r2SCAN+rVV10 gives CsBeVTe3 (space group P2_1/m, no. 11) a 5p orbital population per Cs atom (occupied states) of 6.0, a Cs 5p-band center vs. VBM (occupied states) of -9.29 eV, a 3d orbital population per V atom (occupied states) of 3.8, a V 3d-band center vs. VBM (occupied states) of -1.44 eV, a 5s orbital population per Te atom (occupied states) of 1.7 and a Te 5s-band center vs. VBM (occupied states) of -11.10 eV.
r2SCAN gives Lu5Y11O24 (space group P1, no. 1) a 2p orbital population per O atom (occupied states) of 4.9 and an O 2p-band center vs. VBM (occupied states) of -1.65 eV.